Simulation summary

[harmonic transition-state theory on RPBE//rev-vdW-DF2] Si2H6* dissociation to 2 SiH3* on Ru(10-15) pre-covered with 8.9 O atoms/nm², 1.35 nm² cell (remark: the layer rearranges into a higher form than its reference, and a lower one may exist; the search may have missed a lower arrangement of the layer): log10 of the reverse rate constant in s⁻¹ at 300 °C, per site at unit coverages = -7.8, log10(reaction probability per collision from the gas) at 300 °C, site blocking by the layer ignored = -8.8
[harmonic transition-state theory on optB88-vdW//rev-vdW-DF2] the reaction H2O* → OH* + H* on Mo(321) precovered with 3.0 (CH3)3CN per nm², 1.67 nm² cell (remark: the same calculation in rev-vdW-DF2 missed its lab check on clean surfaces' barriers; the layer has a lower arrangement that the search missed; counts from the reactant's rearranged layer; the top may be too high, as its layer is in a higher form than the reactant's; the search may have missed a lower arrangement of the layer): log10 of the reverse rate constant in s⁻¹ at 300 °C, per site at unit coverages = -5.0